DFT results

r²SCAN predicts that Li2Ni2B (space group Immm) has an area fraction of {001} facets in the Wulff shape of 30 %.
r²SCAN predicts that BaIr2GeSi (space group P4/nmm) (face: (0 0 1)) has an area fraction of {001} facets in the Wulff shape of 26 %.
r2SCAN+rVV10 gives NdOsSi (space group P4/nmm) (face: (0 0 1)) an area fraction of {001} facets in the Wulff shape of 48 %.
r2SCAN+rVV10 gives KLiIn2S4 (space group I-42m) (face: (0 0 1)) (remark: with most of the surface rearranged) an area fraction of {001} facets in the Wulff shape of 28 %.